Compound; Symmetry; Method; Electron effective mass at 18° from the c axis [m0]; m_e* at 21° from the (100) plane normal [m0]; Conduction-band effective mass at 24° from [1−10] [m0]
C16H14N4O2S; P-1, no. 2; r2SCAN+rVV10; 3.4; 17; 24